| formula | symmetry | case | functional | remark | result |
|---|---|---|---|---|---|
| monoclinic MnPSe4 | C2/m | freestanding sheet, 2 monolayers | HSE12s | - | total magnetic moment per atom 0.46 Bohr magnetons per atom |
| rhombohedral ThOI2 | R3m | neutral v_{I} (site 2 of 2), supercell size: 28 atoms | TPSSh | doubtful | total magnetization of the cell 1 μ_B |
| La6NO5 | C2/m | (010) surface, 16.3 Å film | HSEsol | - | DOS within ~0.2 eV of EF 0.462 states/eV per atom |
| Ba3Pd7In2 | C2/m | - | HSE06 | doubtful: it includes the strain energy of another functional's geometry | E_f -0.74 eV atom⁻¹ |
| Y2Cr2CSi2 | C2/m | (100) surface, 8.5 Å film | optPBE-vdW | - | total magnetic moment per atom 0.56 Bohr magnetons per atom |
| trigonal Ti6N2O | P-31m | - | WC | doubtful: it includes the strain energy of another functional's geometry | E_f -1.71 eV atom⁻¹ |
| orthorhombic Co5Cu2 (1 0 0) | Immm | film thickness 4.9 Å | PBEsol | - | DOS within ~0.2 eV of EF 1.046 states/eV per atom; maximum local spin moment 1.925 μ_B |
| tetragonal MoCuAl4 | P4/mmm | - | r2SCAN | - | V/N 17.0 Å³/atom |
| cubic Sc4SeS3 | Pm-3m | Ti_{Sc} (next to 6 S), 1 out of 16 | HSE06 | doubtful: it includes the strain energy of another functional's geometry | substitutional energy 1.52 eV |
| cubic Co7Si | Fm-3m | Ge_{Si}, 1 out of 4 | PBEsol | - | substitutional energy 0.87 eV |
| monoclinic Ta3WMo | C2/m | - | r2SCAN | - | separation of the closest pair of atoms 2.683 Å |
| trigonal Ni2AgIn2 (11-20) | P3m1 | film thickness 8.6 Å | HSEsol | doubtful: it includes the strain energy of another functional's geometry | specific surface energy 1.22 J m⁻² |